Relaxed structures from a DFT study of Cd on Ga's site next to Zn on Ga's site in GaN (P63mc)

They can include metastable forms and reference structures, such as a clean host or a free molecule. Learned potentials proposed many of the starting structures, and made any amorphous part.

A periodic cell (CdGa148N150Zn, net moment 2 μB), relaxed in HSE06:
300
Lattice="15.9242 0 0 -7.9621 13.7908 0 0 0 15.534" pbc="T T T"
Ga 3.214 1.839 0.002
Ga 6.384 1.842 0
Zn 12.695 1.892 0.03
Ga 3.194 7.366 0
Ga 9.548 7.355 -0.001
Ga -4.776 10.101 0
Ga 4.77 10.089 0
Ga 7.96 10.095 -0.001
Ga -6.353 12.824 0.003
Ga 6.343 12.794 0.005
N 3.189 1.838 1.957
N 6.373 1.84 1.953
N 9.555 1.84 1.951
N 12.735 1.843 2.035
N -1.598 4.614 1.954
N 1.595 4.605 1.954
N 4.775 4.594 1.953
N 7.962 4.596 1.952
N 11.147 4.602 1.953
N -3.191 7.363 1.953
N 0.001 7.361 1.952
N 3.189 7.356 1.954
N 6.369 7.35 1.952
N 9.55 7.355 1.953
N -4.78 10.109 1.954
N -1.594 10.116 1.951
N 1.593 10.113 1.952
N 4.777 10.105 1.954
N 7.96 10.109 1.954
N -6.368 12.859 1.958
N -3.186 12.871 1.953
N 0 12.873 1.951
N 3.185 12.869 1.953
N 6.367 12.857 1.956
N -0.001 1.832 2.201
Ga 1.644 0.884 2.623
Ga 4.789 0.918 2.59
Ga 7.968 0.92 2.586
Ga 11.148 0.922 2.593
Ga 14.264 0.886 2.626
Ga -0.007 3.745 2.613
Ga 3.184 3.68 2.591
Ga 6.372 3.678 2.588
Ga 9.559 3.678 2.584
Ga 12.738 3.675 2.596
Ga 1.594 6.449 2.589
Ga 4.778 6.434 2.589
Ga 7.962 6.433 2.588
Ga 11.145 6.436 2.586
Ga -1.599 6.451 2.588
Ga -3.185 9.196 2.59
Ga 0 9.199 2.587
Ga 3.182 9.193 2.59
Ga 6.369 9.187 2.589
Ga 9.553 9.19 2.59
Ga -4.77 11.941 2.592
Ga 4.766 11.941 2.592
Ga 7.96 11.944 2.596
Ga -1.59 11.953 2.586
Ga 1.593 11.953 2.586
N 4.779 0.919 4.543
N 7.961 0.919 4.54
N 3.184 3.676 4.544
N 6.369 3.677 4.541
N 9.554 3.677 4.54
N -1.593 6.442 4.543
N 1.592 6.438 4.542
N 4.776 6.434 4.541
N 7.961 6.435 4.541
N 11.145 6.439 4.541
N -3.185 9.197 4.542
N -0.001 9.196 4.54
N 3.183 9.193 4.542
N 6.369 9.191 4.542
N 9.554 9.193 4.542
N -4.776 11.95 4.545
N 4.776 11.948 4.545
N 7.963 11.948 4.548
N -1.593 11.953 4.54
N 1.591 11.951 4.54
N 1.603 0.912 4.568
N 11.138 0.914 4.554
N 14.332 0.908 4.577
N -0.001 3.685 4.562
N 12.739 3.688 4.558
Ga 0.002 1.837 5.186
Ga 3.196 1.842 5.189
Ga 6.373 1.839 5.177
Ga 9.551 1.839 5.178
Ga 12.727 1.845 5.177
Ga -1.603 4.608 5.188
Ga 1.6 4.604 5.186
Ga 4.78 4.597 5.177
Ga 7.963 4.596 5.176
Ga 11.142 4.601 5.178
Ga -3.188 7.358 5.176
Ga -0.001 7.36 5.177
Ga 3.186 7.356 5.178
Ga 6.37 7.352 5.177
Ga 9.553 7.354 5.177
Ga -4.777 10.11 5.179
Ga -1.592 10.115 5.177
Ga 1.591 10.114 5.176
Ga 4.776 10.108 5.177
Ga 7.961 10.106 5.178
Ga -6.368 12.858 5.19
Ga -3.183 12.87 5.179
Ga 0 12.872 5.176
Ga 3.181 12.87 5.179
Ga 6.368 12.856 5.192
N 0.001 1.839 7.136
N 3.185 1.838 7.138
N 6.368 1.839 7.13
N 9.551 1.84 7.131
N 12.738 1.839 7.132
N -1.591 4.601 7.137
N 1.593 4.598 7.135
N 4.777 4.596 7.129
N 7.96 4.597 7.128
N 11.142 4.6 7.129
N -3.187 7.357 7.128
N 0 7.358 7.128
N 3.185 7.354 7.129
N 6.368 7.353 7.129
N 9.552 7.355 7.129
N -4.779 10.113 7.13
N -1.593 10.115 7.129
N 1.591 10.113 7.129
N 4.776 10.109 7.128
N 7.961 10.109 7.129
N -6.37 12.87 7.138
N -3.185 12.871 7.131
N -0.001 12.872 7.128
N 3.183 12.868 7.13
N 6.369 12.867 7.139
Ga 1.591 0.919 7.773
Ga 4.78 0.918 7.769
Ga 7.961 0.919 7.766
Ga 11.143 0.918 7.761
Ga 14.33 0.92 7.767
Ga -0.001 3.679 7.77
Ga 3.187 3.679 7.768
Ga 6.37 3.677 7.766
Ga 9.552 3.678 7.765
Ga 12.734 3.68 7.76
Ga -1.594 6.442 7.765
Ga 1.591 6.44 7.765
Ga 4.777 6.435 7.766
Ga 7.961 6.434 7.766
Ga 11.145 6.437 7.765
Ga -3.185 9.195 7.766
Ga -0.001 9.196 7.766
Ga 3.183 9.193 7.764
Ga 6.368 9.19 7.765
Ga 9.554 9.191 7.766
Ga -4.774 11.949 7.768
Ga 4.771 11.946 7.763
Ga 7.962 11.945 7.766
Ga -1.592 11.952 7.767
Ga 1.59 11.951 7.765
N 1.589 0.919 9.727
N 4.777 0.919 9.72
N 7.96 0.919 9.717
N 11.143 0.917 9.712
N 14.331 0.918 9.722
N -0.001 3.678 9.722
N 3.185 3.678 9.718
N 6.368 3.677 9.719
N 9.552 3.678 9.715
N 12.735 3.681 9.708
N -1.594 6.443 9.713
N 1.59 6.439 9.715
N 4.776 6.434 9.718
N 7.961 6.434 9.718
N 11.145 6.438 9.715
N -3.186 9.196 9.717
N -0.002 9.196 9.717
N 3.182 9.192 9.716
N 6.368 9.19 9.717
N 9.553 9.192 9.717
N 4.772 11.945 9.711
N 7.963 11.945 9.713
N -4.776 11.951 9.719
N -1.594 11.953 9.719
N 1.589 11.951 9.716
Ga 12.73 1.845 10.342
Ga -1.601 4.605 10.343
Ga 1.594 4.602 10.348
Ga -6.371 12.865 10.349
Ga 3.183 12.869 10.349
Ga 6.366 12.859 10.336
Ga -0.004 1.842 10.362
Ga 3.187 1.84 10.351
Ga 6.371 1.839 10.355
Ga 9.553 1.84 10.35
Ga 4.778 4.597 10.356
Ga 7.962 4.596 10.355
Ga 11.143 4.6 10.352
Ga -3.188 7.358 10.353
Ga -0.002 7.358 10.354
Ga 3.184 7.355 10.353
Ga 6.369 7.352 10.354
Ga 9.553 7.353 10.354
Ga -4.779 10.111 10.354
Ga -1.594 10.114 10.354
Ga 1.591 10.114 10.354
Ga 4.775 10.108 10.352
Ga 7.961 10.107 10.355
Ga -3.185 12.871 10.356
Ga 0 12.872 10.355
N -0.005 1.844 12.333
N 3.189 1.842 12.303
N 6.371 1.839 12.307
N 9.551 1.841 12.299
N 12.726 1.849 12.289
N -1.605 4.615 12.283
N 1.602 4.607 12.295
N 4.776 4.595 12.309
N 7.96 4.595 12.307
N 11.139 4.602 12.298
N -3.192 7.362 12.303
N 0 7.36 12.305
N 3.187 7.356 12.303
N 6.368 7.35 12.306
N 9.55 7.355 12.305
N -4.781 10.111 12.305
N -1.594 10.116 12.307
N 1.592 10.114 12.305
N 4.776 10.103 12.302
N 7.96 10.106 12.307
N 6.366 12.845 12.279
N -6.373 12.858 12.299
N -3.187 12.872 12.309
N 0 12.872 12.307
N 3.186 12.865 12.296
Ga 1.604 0.905 12.923
Ga 4.781 0.919 12.943
Ga 7.967 0.921 12.942
Ga 11.144 0.917 12.939
Ga 14.3 0.896 12.883
Ga -0.011 3.722 12.924
Ga 3.181 3.68 12.943
Ga 6.37 3.677 12.944
Ga 9.557 3.678 12.942
Ga -1.599 6.448 12.944
Ga 1.593 6.445 12.943
Ga 4.776 6.434 12.943
Ga 7.962 6.433 12.942
Ga 11.144 6.436 12.944
Ga -3.187 9.196 12.942
Ga -0.001 9.198 12.943
Ga 3.182 9.192 12.941
Ga 6.367 9.187 12.942
Ga 9.553 9.19 12.943
Ga -4.777 11.946 12.943
Ga 4.771 11.94 12.936
Ga 7.957 11.944 12.938
Ga -1.591 11.954 12.944
Ga 1.594 11.953 12.943
Ga 12.737 3.691 12.952
N 14.176 0.759 14.808
N -0.014 3.902 14.843
N 1.729 0.816 14.86
N 4.8 0.918 14.897
N 7.967 0.921 14.895
N 11.101 0.875 14.864
N 3.178 3.679 14.901
N 6.37 3.678 14.898
N 9.557 3.68 14.896
N 12.742 3.763 14.872
N 4.777 6.433 14.897
N 7.96 6.432 14.896
N -1.605 6.504 14.892
N 1.608 6.478 14.894
N 11.135 6.456 14.896
N -3.186 9.207 14.894
N 0 9.209 14.895
N 3.181 9.193 14.893
N 6.368 9.182 14.897
N 9.552 9.192 14.896
N -4.761 11.926 14.896
N 1.587 11.944 14.895
N 4.754 11.908 14.891
N 7.964 11.933 14.897
N -1.589 11.957 14.896
Ga 9.567 1.842 15.532
Cd -0.028 1.888 15.488
Ga 1.6 4.647 15.527
Ga 4.778 4.596 15.532
Ga 7.967 4.595 15.531
Ga 11.155 4.609 15.526
Ga -1.626 4.668 15.522
Ga 6.371 7.346 15.532
Ga -3.199 7.377 15.53
Ga 0 7.374 15.528
Ga -1.593 10.119 15.53
Ga 1.592 10.114 15.531
Ga -3.181 12.868 15.531
Ga 0.005 12.873 15.53
Ga 3.182 12.867 15.529

A periodic cell (CdGa148N150Zn, net moment 2 μB), relaxed in HSE06:
300
Lattice="15.9242 0 0 -7.9621 13.7908 0 0 0 15.534" pbc="T T T"
Cd -0.027 1.833 0.049
Ga 3.215 1.837 0.003
Ga 6.385 1.842 0.002
Ga 9.566 1.839 0.001
Zn 12.694 1.879 0.041
Ga -1.649 4.638 0.018
Ga 1.63 4.632 0.017
Ga 4.786 4.596 0.001
Ga 7.968 4.596 0
Ga 6.373 7.35 0
Ga -3.2 7.365 0.002
Ga 0.004 7.367 0.004
Ga 3.197 7.36 0.004
Ga 9.549 7.357 0.001
Ga -4.778 10.104 0.002
Ga -1.591 10.116 0
Ga 1.591 10.112 0.001
Ga 4.773 10.094 0.003
Ga 7.961 10.105 0.001
Ga -6.361 12.843 0.003
Ga 6.346 12.813 0.009
N 3.182 1.837 1.954
N 6.37 1.84 1.953
N 9.554 1.839 1.953
N 12.737 1.842 2.04
N -1.595 4.606 1.963
N 1.59 4.599 1.96
N 4.775 4.595 1.954
N 7.962 4.597 1.953
N 11.147 4.602 1.955
N -3.188 7.36 1.953
N 0.001 7.358 1.955
N 3.186 7.355 1.954
N 6.369 7.354 1.953
N 9.551 7.358 1.954
N -4.78 10.114 1.953
N -1.594 10.115 1.952
N 1.592 10.112 1.953
N 4.776 10.11 1.954
N 7.96 10.116 1.953
N -6.372 12.876 1.954
N -3.186 12.872 1.951
N -0.001 12.871 1.951
N 3.183 12.869 1.953
N 6.366 12.872 1.957
N -0.012 1.847 2.174
Ga 1.599 0.917 2.632
Ga 4.779 0.92 2.59
Ga 7.966 0.92 2.588
Ga 11.153 0.923 2.597
Ga 14.301 0.919 2.648
Ga -0.009 3.699 2.642
Ga 3.183 3.675 2.597
Ga 6.372 3.678 2.589
Ga 9.558 3.677 2.587
Ga 12.736 3.67 2.606
Ga -1.596 6.443 2.596
Ga 1.592 6.441 2.596
Ga 4.778 6.434 2.591
Ga 7.962 6.434 2.589
Ga 11.144 6.435 2.59
Ga -3.186 9.197 2.59
Ga -0.001 9.197 2.591
Ga 3.183 9.194 2.591
Ga 6.369 9.193 2.589
Ga 9.552 9.195 2.59
Ga -4.778 11.953 2.59
Ga -1.592 11.954 2.588
Ga 1.593 11.953 2.588
Ga 4.772 11.952 2.592
Ga 7.958 11.957 2.594
N 4.778 0.92 4.543
N 7.959 0.919 4.54
N 3.183 3.678 4.548
N 6.369 3.678 4.541
N 9.553 3.678 4.542
N -1.595 6.444 4.547
N 1.593 6.44 4.546
N 4.777 6.436 4.542
N 7.961 6.436 4.541
N 11.144 6.44 4.542
N -3.186 9.197 4.542
N -0.002 9.196 4.542
N 3.183 9.193 4.542
N 6.369 9.192 4.541
N 9.553 9.195 4.541
N 1.589 11.95 4.541
N 4.774 11.948 4.545
N -4.778 11.951 4.542
N -1.594 11.953 4.54
N 7.961 11.952 4.547
N 1.607 0.913 4.58
N 11.135 0.915 4.558
N 14.32 0.906 4.599
N -0.002 3.701 4.588
N 12.738 3.689 4.565
Ga -0.002 1.84 5.177
Ga 3.192 1.84 5.192
Ga 6.371 1.839 5.176
Ga 9.55 1.839 5.179
Ga 12.727 1.841 5.185
Ga -1.6 4.609 5.198
Ga 1.596 4.605 5.195
Ga 4.779 4.598 5.178
Ga 7.962 4.597 5.176
Ga 11.142 4.601 5.18
Ga -3.189 7.359 5.178
Ga -0.001 7.359 5.18
Ga 3.186 7.357 5.179
Ga 6.37 7.354 5.178
Ga 9.552 7.356 5.177
Ga -4.779 10.113 5.177
Ga -1.594 10.115 5.177
Ga 1.591 10.114 5.177
Ga 4.776 10.111 5.177
Ga 7.961 10.112 5.176
Ga -6.369 12.866 5.19
Ga -3.185 12.872 5.176
Ga -0.001 12.872 5.176
Ga 3.18 12.87 5.179
Ga 6.365 12.863 5.196
N 0 1.84 7.137
N 3.189 1.841 7.141
N 6.369 1.84 7.129
N 9.549 1.841 7.132
N 12.732 1.841 7.14
N -1.596 4.604 7.147
N 1.597 4.602 7.143
N 4.78 4.599 7.129
N 7.96 4.598 7.129
N 11.14 4.602 7.132
N -3.188 7.358 7.131
N 0 7.358 7.131
N 3.186 7.355 7.131
N 6.369 7.354 7.13
N 9.552 7.356 7.13
N -4.778 10.113 7.13
N -1.594 10.114 7.13
N 1.591 10.112 7.13
N 4.776 10.108 7.128
N 7.961 10.108 7.128
N -6.369 12.867 7.139
N -3.185 12.871 7.129
N -0.002 12.871 7.129
N 3.181 12.868 7.131
N 6.367 12.863 7.144
Ga 1.591 0.92 7.764
Ga 4.781 0.918 7.766
Ga 7.961 0.919 7.765
Ga 11.141 0.918 7.762
Ga 14.328 0.92 7.759
Ga -0.001 3.679 7.764
Ga 3.19 3.68 7.766
Ga 6.37 3.678 7.765
Ga 9.551 3.679 7.765
Ga 12.731 3.681 7.762
Ga -1.595 6.443 7.767
Ga 1.592 6.441 7.767
Ga 4.778 6.436 7.766
Ga 7.961 6.435 7.766
Ga 11.144 6.438 7.766
Ga -3.186 9.195 7.766
Ga -0.001 9.196 7.766
Ga 3.183 9.194 7.765
Ga 6.368 9.192 7.765
Ga 9.553 9.193 7.765
Ga -4.775 11.95 7.766
Ga 4.771 11.946 7.763
Ga 7.962 11.945 7.764
Ga -1.593 11.953 7.766
Ga 1.589 11.951 7.765
N 1.593 0.918 9.72
N 4.782 0.917 9.717
N 7.96 0.918 9.717
N 11.139 0.915 9.712
N 14.328 0.917 9.717
N 0 3.679 9.72
N 3.19 3.68 9.715
N 6.37 3.677 9.719
N 9.551 3.678 9.716
N 12.732 3.683 9.71
N -1.594 6.445 9.717
N 1.592 6.441 9.718
N 4.777 6.435 9.719
N 7.961 6.435 9.719
N 11.145 6.439 9.718
N -3.185 9.195 9.719
N -0.001 9.195 9.719
N 3.182 9.192 9.718
N 6.369 9.191 9.718
N 9.554 9.193 9.718
N -4.773 11.949 9.717
N 1.588 11.95 9.717
N 4.769 11.943 9.711
N 7.964 11.943 9.71
N -1.593 11.952 9.719
Ga -0.003 1.837 10.341
Ga 3.192 1.841 10.341
Ga 12.728 1.844 10.335
Ga -1.602 4.603 10.334
Ga 1.599 4.601 10.338
Ga -6.37 12.863 10.339
Ga 3.182 12.869 10.349
Ga 6.366 12.857 10.327
Ga 6.372 1.839 10.354
Ga 9.552 1.839 10.351
Ga 4.781 4.597 10.355
Ga 7.962 4.596 10.355
Ga 11.142 4.599 10.352
Ga -3.188 7.357 10.354
Ga -0.001 7.358 10.354
Ga 3.186 7.356 10.353
Ga 6.37 7.354 10.354
Ga 9.553 7.355 10.354
Ga -4.778 10.112 10.353
Ga -1.593 10.114 10.354
Ga 1.591 10.114 10.354
Ga 4.775 10.109 10.352
Ga 7.961 10.108 10.354
Ga -3.184 12.871 10.354
Ga 0 12.871 10.354
N -0.003 1.838 12.313
N 3.197 1.845 12.288
N 6.373 1.839 12.307
N 9.551 1.841 12.3
N 12.723 1.85 12.28
N -1.603 4.609 12.28
N 1.605 4.604 12.289
N 4.78 4.597 12.309
N 7.962 4.597 12.308
N 11.14 4.602 12.3
N -3.188 7.358 12.307
N 0.001 7.356 12.308
N 3.187 7.354 12.306
N 6.37 7.352 12.308
N 9.552 7.356 12.307
N -4.778 10.111 12.306
N -1.593 10.114 12.308
N 1.592 10.112 12.307
N 4.776 10.104 12.304
N 7.961 10.108 12.307
N 6.366 12.843 12.27
N -6.372 12.856 12.288
N -3.186 12.871 12.308
N 0.001 12.871 12.308
N 3.185 12.865 12.297
Ga 1.614 0.906 12.9
Ga 4.783 0.92 12.939
Ga 7.967 0.92 12.943
Ga 11.144 0.916 12.939
Ga 14.299 0.896 12.866
Ga -0.004 3.703 12.878
Ga 3.188 3.677 12.936
Ga 6.373 3.677 12.943
Ga 9.557 3.677 12.943
Ga 12.734 3.685 12.949
Ga -1.595 6.439 12.936
Ga 1.594 6.439 12.936
Ga 4.779 6.435 12.943
Ga 7.963 6.434 12.943
Ga 11.144 6.435 12.945
Ga -3.185 9.195 12.941
Ga 0 9.196 12.943
Ga 3.183 9.192 12.94
Ga 6.369 9.19 12.942
Ga 9.554 9.192 12.943
Ga -4.777 11.949 12.938
Ga 4.773 11.944 12.933
Ga 7.958 11.948 12.933
Ga -1.591 11.953 12.943
Ga 1.594 11.952 12.943
N 1.733 0.84 14.816
N 14.177 0.781 14.775
N -0.004 3.903 14.81
N 4.802 0.918 14.894
N 7.966 0.918 14.896
N 11.099 0.874 14.864
N 3.186 3.677 14.896
N 6.373 3.678 14.897
N 9.556 3.678 14.896
N 12.736 3.755 14.871
N 4.779 6.433 14.898
N 7.962 6.434 14.897
N -1.59 6.472 14.892
N 1.6 6.457 14.893
N 11.137 6.452 14.898
N -3.182 9.198 14.895
N 0 9.198 14.896
N 3.18 9.188 14.895
N 6.369 9.187 14.897
N 9.553 9.195 14.897
N -4.765 11.937 14.893
N 1.586 11.94 14.896
N 4.758 11.919 14.89
N 7.963 11.945 14.893
N -1.59 11.952 14.896
Ga 11.149 4.604 15.531
Ga -3.18 12.87 15.532
Ga 0.004 12.871 15.531
Ga 3.179 12.868 15.532

A periodic cell (CdGa148N150Zn, charge -1, net moment 1 μB), relaxed in HSE06:
300
Lattice="15.9242 0 0 -7.9621 13.7908 0 0 0 15.534" pbc="T T T"
Ga -0.001 1.836 -0.001
Ga 3.183 1.838 -0.002
Ga 4.777 4.596 -0.001
Ga -0.004 7.346 0.016
Ga 3.187 7.349 0.011
Ga -3.188 7.355 0
Ga -4.781 10.113 0
Ga -1.602 10.116 0.002
Ga 4.782 10.114 0.009
Ga -3.187 12.874 -0.001
Ga -0.006 12.882 0.013
Ga 3.186 12.877 0.009
N 6.371 12.872 1.95
N -0.001 1.837 1.952
N 3.182 1.839 1.952
N 6.366 1.842 1.951
N 9.554 1.843 1.95
N 12.74 1.839 1.951
N -1.594 4.592 1.951
N 1.591 4.591 1.95
N 4.776 4.596 1.952
N 7.961 4.598 1.952
N 11.146 4.597 1.952
N -0.002 7.346 1.966
N 3.185 7.349 1.961
N -3.188 7.352 1.953
N 6.37 7.355 1.951
N 9.553 7.355 1.951
N -4.783 10.115 1.954
N -1.599 10.116 1.96
N 1.593 10.114 1.953
N 4.781 10.115 1.961
N 7.962 10.114 1.951
N -6.372 12.872 1.951
N -3.192 12.876 1.952
N -0.003 12.879 1.964
N 3.189 12.876 1.96
Ga 1.591 0.918 2.588
Ga 4.775 0.921 2.587
Ga 7.96 0.926 2.588
Ga 11.146 0.923 2.588
Ga 14.331 0.918 2.588
Ga -0.001 3.675 2.587
Ga 3.184 3.676 2.588
Ga 6.369 3.678 2.588
Ga 9.553 3.679 2.588
Ga 12.738 3.677 2.587
Ga -1.598 6.43 2.586
Ga 1.593 6.428 2.587
Ga 4.779 6.434 2.588
Ga 7.962 6.437 2.589
Ga 11.145 6.435 2.588
Ga -3.189 9.193 2.585
Ga -0.001 9.196 2.581
Ga 3.182 9.195 2.585
Ga 6.372 9.193 2.589
Ga 9.553 9.194 2.588
Ga -4.78 11.953 2.587
Ga -1.598 11.955 2.583
Ga 1.592 11.952 2.584
Ga 4.78 11.954 2.588
Ga 7.961 11.952 2.588
N 1.591 0.918 4.541
N 4.776 0.922 4.538
N 7.961 0.93 4.535
N 11.146 0.926 4.537
N 14.331 0.918 4.54
N -0.001 3.674 4.54
N 3.184 3.676 4.54
N 6.369 3.68 4.54
N 9.553 3.68 4.541
N 12.737 3.676 4.539
N -1.6 6.428 4.533
N 1.595 6.425 4.532
N 4.782 6.433 4.538
N 7.962 6.437 4.541
N 11.144 6.435 4.54
N -3.191 9.191 4.535
N -0.002 9.192 4.537
N 3.185 9.193 4.539
N 6.373 9.192 4.539
N 9.553 9.193 4.54
N -4.78 11.953 4.538
N -1.599 11.957 4.529
N 1.592 11.954 4.536
N 4.781 11.954 4.535
N 7.961 11.952 4.541
Ga -0.001 1.836 5.178
Ga 3.184 1.838 5.178
Ga 6.368 1.841 5.178
Ga 9.553 1.841 5.179
Ga 12.738 1.839 5.177
Ga -1.594 4.593 5.176
Ga 1.592 4.593 5.178
Ga 4.777 4.596 5.177
Ga 7.961 4.598 5.178
Ga 11.146 4.598 5.178
Ga -0.002 7.343 5.153
Ga 3.184 7.349 5.166
Ga -3.186 7.354 5.174
Ga 6.369 7.355 5.179
Ga 9.554 7.356 5.179
Ga -4.778 10.114 5.176
Ga -1.6 10.12 5.162
Ga 1.591 10.116 5.175
Ga 4.78 10.115 5.168
Ga 7.963 10.113 5.179
Ga -6.37 12.87 5.179
Ga -3.187 12.873 5.176
Ga -0.007 12.878 5.162
Ga 3.187 12.875 5.166
Ga 6.369 12.87 5.179
N -0.001 1.835 7.13
N 3.182 1.838 7.129
N 6.364 1.844 7.127
N 9.555 1.843 7.129
N 12.742 1.84 7.127
N -1.593 4.588 7.127
N 1.591 4.589 7.129
N 4.776 4.594 7.127
N 7.961 4.599 7.13
N 11.147 4.598 7.129
N -0.002 7.327 7.092
N 3.183 7.337 7.108
N -3.182 7.35 7.121
N 6.368 7.355 7.131
N 9.556 7.356 7.131
N -4.779 10.116 7.122
N -1.605 10.124 7.104
N 1.592 10.118 7.134
N 4.787 10.119 7.112
N 7.965 10.113 7.129
N -6.371 12.87 7.131
N -3.193 12.877 7.121
N -0.013 12.889 7.097
N 3.198 12.882 7.107
N 6.371 12.871 7.131
Ga -0.02 9.175 7.696
Ga 3.2 9.179 7.744
Ga 1.584 11.989 7.745
Ga 1.593 0.917 7.767
Ga 4.776 0.919 7.769
Ga 7.958 0.923 7.769
Ga 11.147 0.921 7.767
Ga 14.33 0.917 7.767
Ga -0.001 3.673 7.767
Ga 3.184 3.675 7.767
Ga 6.368 3.679 7.767
Ga 9.554 3.68 7.768
Ga 12.738 3.676 7.766
Ga -1.593 6.43 7.759
Ga 1.59 6.432 7.758
Ga 4.775 6.433 7.767
Ga 7.963 6.438 7.768
Ga 11.151 6.438 7.768
Ga -3.182 9.194 7.768
Ga 6.37 9.196 7.767
Ga 9.56 9.197 7.768
Ga -4.773 11.952 7.767
Ga -1.59 11.963 7.776
Ga 4.771 11.951 7.763
Ga 7.962 11.951 7.768
N -0.159 9.035 9.602
N 3.324 9.09 9.646
N 1.579 12.173 9.639
N 1.59 0.916 9.72
N 4.765 0.939 9.72
N 14.332 0.917 9.72
N 7.95 0.983 9.716
N 11.163 0.959 9.717
N -0.001 3.668 9.721
N 3.183 3.675 9.72
N 6.369 3.688 9.718
N 9.556 3.691 9.719
N 12.738 3.678 9.718
N -1.61 6.4 9.714
N 1.597 6.418 9.716
N 4.795 6.408 9.718
N 7.966 6.439 9.72
N 11.144 6.428 9.719
N -3.228 9.154 9.69
N 6.394 9.194 9.718
N 9.558 9.196 9.72
N -4.775 11.955 9.72
N -1.59 12.04 9.693
N 4.77 11.952 9.719
N 7.962 11.953 9.721
Ga -0.019 12.925 10.346
Ga 3.18 12.907 10.349
Ga 0 1.831 10.356
Ga 3.18 1.839 10.357
Ga 12.746 1.847 10.358
Ga 6.359 1.855 10.355
Ga 9.555 1.852 10.351
Ga -1.597 4.58 10.358
Ga 1.593 4.586 10.356
Ga 4.779 4.588 10.357
Ga 7.962 4.602 10.353
Ga 11.147 4.599 10.355
Ga -0.015 7.293 10.364
Ga 3.203 7.33 10.353
Ga -3.184 7.358 10.352
Ga 6.37 7.354 10.351
Ga 9.56 7.358 10.353
Ga -4.761 10.113 10.354
Ga 4.788 10.103 10.35
Ga 7.973 10.115 10.357
Zn -1.621 10.164 10.392
Cd 1.585 10.157 10.386
Ga -6.365 12.868 10.355
Ga -3.172 12.88 10.35
Ga 6.364 12.867 10.354
N -0.001 1.835 12.31
N 3.181 1.84 12.311
N 6.365 1.846 12.311
N 9.555 1.845 12.309
N 12.741 1.84 12.312
N -1.593 4.592 12.312
N 1.591 4.595 12.311
N 4.775 4.595 12.312
N 7.961 4.6 12.309
N 11.147 4.597 12.31
N -0.002 7.349 12.315
N -3.185 7.353 12.311
N 3.185 7.351 12.312
N 6.368 7.355 12.308
N 9.555 7.356 12.308
N -4.777 10.113 12.31
N 4.773 10.109 12.309
N 7.963 10.113 12.31
N -6.371 12.87 12.309
N -3.185 12.876 12.311
N -0.002 12.884 12.313
N 3.179 12.875 12.311
N 6.366 12.868 12.309
N -1.592 10.115 12.398
N 1.582 10.111 12.54
Ga 1.592 0.917 12.944
Ga 4.777 0.918 12.942
Ga 7.959 0.923 12.943
Ga 11.144 0.92 12.943
Ga 14.33 0.916 12.944
Ga -0.001 3.675 12.944
Ga 3.183 3.677 12.945
Ga 6.369 3.68 12.945
Ga 9.554 3.68 12.943
Ga 12.737 3.677 12.946
Ga -1.596 6.435 12.947
Ga 1.591 6.439 12.948
Ga 4.776 6.435 12.945
Ga 7.962 6.439 12.941
Ga 11.149 6.439 12.942
Ga -3.174 9.2 12.95
Ga 6.367 9.195 12.942
Ga 9.559 9.196 12.942
Ga 4.766 11.949 12.941
Ga -4.771 11.951 12.94
Ga 7.961 11.952 12.942
Ga -0.024 9.192 12.995
Ga 3.185 9.187 12.98
Ga -1.587 11.946 12.95
Ga 1.581 11.965 12.981
N 1.591 0.919 14.898
N 4.774 0.924 14.898
N 7.96 0.928 14.9
N 11.147 0.924 14.899
N 14.331 0.919 14.898
N -0.001 3.674 14.898
N 3.184 3.677 14.899
N 6.369 3.681 14.899
N 9.553 3.681 14.897
N 12.737 3.677 14.899
N -1.596 6.43 14.902
N 1.592 6.433 14.904
N 4.779 6.433 14.9
N 7.961 6.437 14.896
N 11.144 6.434 14.897
N -3.198 9.189 14.913
N 3.202 9.183 14.936
N 6.372 9.194 14.898
N 9.552 9.194 14.897
N -4.779 11.953 14.897
N -1.593 11.963 14.917
N 1.59 11.974 14.938
N 4.775 11.952 14.9
N 7.961 11.952 14.897
N -0.014 9.177 14.955
Ga 6.367 1.842 15.531
Ga 9.553 1.842 15.531
Ga 12.738 1.839 15.532
Ga -1.594 4.594 15.532
Ga 1.591 4.594 15.532
Ga 7.961 4.599 15.532
Ga 11.145 4.598 15.532
Ga 6.369 7.356 15.531
Ga 9.554 7.356 15.531
Ga 1.591 10.113 15.522
Ga 7.962 10.113 15.531
Ga -6.37 12.87 15.531
Ga 6.368 12.87 15.53
